Simulation summary

optB88-vdW run on V5Pd [P4/mmm], +0.8% biaxial strain in the (001) plane finished: calculated energy band gap = 0.0 eV
PBEsol run on BaPtIrSi2 [I-4m2] finished: calculated energy band gap = 0.0 eV